First-principles data

We ran r²SCAN on monoclinic NaCo3CrS5 (space group Cm) and found that its formation energy per atom is -0.79 eV per atom. When orthorhombic AgBiSeBr2 (space group Cmcm) is calculated with HSE06+D3, the formation energy per atom is -0.53 eV per atom. We ran GGA-PBE on Na4HgP2 (space group R-3m) and found that its formation energy per atom is -0.38 eV per atom. When tetragonal YMnB (space group P4/nmm) is calculated with r²SCAN+rVV10, the formation energy per atom is -0.33 eV per atom. When C40 WAl2 is calculated with r²SCAN, the formation energy per atom is -0.02 eV per atom. We ran r²SCAN+U+rVV10 on rhombohedral Ca4VO5 (space group R-3m) and found that its formation energy per atom is -3.06 eV per atom. We ran r²SCAN on hexagonal Li2Tl (space group P6/mmm) and found that its formation energy per atom is -0.24 eV per atom. When monoclinic Ta4RhB4 (space group C2/m) is calculated with GGA-PBE, the formation energy per atom is -0.74 eV per atom. We ran r²SCAN on CsV3Pb4Bi (space group P6/mmm) and found that its formation energy per atom is -0.02 eV per atom. We ran r²SCAN+rVV10 on tetragonal Na2TlTaTe4 (space group I-42m) and found that its formation energy per atom is -0.61 eV per atom. When Cr2S2Cl (space group Pnma) is calculated with r²SCAN, the formation energy per atom is -1.09 eV per atom. We ran r²SCAN+rVV10 on orthorhombic Cr2S2ICl (space group Pmm2) and found that its formation energy per atom is -1.07 eV per atom. We ran r²SCAN+rVV10 on rhombohedral AgIO3 (space group R3c) and found that its formation energy per atom is -0.32 eV per atom. Measurements on AgIO3 (Pca21) find a formation enthalpy of -171.1 kJ/mol (298 K). We ran r²SCAN on Pb6Cu2Sn2Se9 (space group C2/m) and found that its formation energy per atom is -0.51 eV per atom. We ran r²SCAN on monoclinic Ga2ZrO4 (space group P2/m) and found that its formation energy per atom is -2.55 eV per atom. We ran r²SCAN+D4 on tetragonal GeSe2 (space group P42/nmc) and found that its formation energy per atom is -0.27 eV per atom. When GeSe2 (phase not stated) is measured, the formation enthalpy is -90 kJ/mol (298 K).